{"compound": "platinum palladium silicide PtPdSi₂", "space_group": "Pmn2₁", "system": "(100) in-plane biaxial strain of +2.4%", "method": "DFT (PBE)", "density of states within about 0.2 eV of the Fermi level [states/eV per atom]": 0.268, "energy relative to the unstrained cell [meV/atom]": 10.12, "mean in-plane stress, positive in tension [GPa]": 4.219}
{"compound": "RbLiTa2O6", "space_group": "R32", "method": "DFT (PBEsol)", "density [g/cm³]": 7.363, "mean distance to the nearest neighbour [Å]": 2.109, "lattice constant a [Å]": 5.577, "lattice constant c [Å]": 13.82, "mean distance from the Rb site to its 12 nearest neighbours [Å]": 2.809}
{"compound": "Cu₂In₅ intermetallic", "space_group": "I4/mmm", "system": "at 8 GPa", "method": "DFT (PBE)", "density of states within about 0.2 eV of the Fermi level [states/eV per atom]": 0.389}
{"compound": "VAsO₅", "space_group": "P1̄", "system": "(001) in-plane biaxial strain of +2%", "method": "DFT-LDA", "remark": "doubtful", "hole mass (harmonic mean over directions) [m_e]": 7.468}